First-principles data

GeC in P-6m2, hexagonal, biaxially strained by -3% in the (0001) plane, cell otherwise fixed; DFT-r2SCAN; energy relative to the unstrained cell: 37.18 meV/atom; mean in-plane stress, positive in tension: -17.22 GPa
CuF3 in R-3c, rhombohedral, -1.2% biaxial strain parallel to (10-10); DFT-HSE06 (remark: doubtful); energy relative to the unstrained cell: -136.8 meV/atom; mean in-plane stress, positive in tension: -1.643 GPa
In2Al2PAs3 in P-4m2, tetragonal, +1% biaxial strain parallel to (110); DFT-r2SCAN; energy relative to the unstrained cell: 1.551 meV/atom; mean in-plane stress, positive in tension: 0.987 GPa
β-SrCN2, sheared by +5.4% between the [11-20] and [0001] axes; PET-MAD-S 1.6 (machine-learned potential); energy relative to the unstrained cell: 0.658 meV/atom; shear stress: 0.231 GPa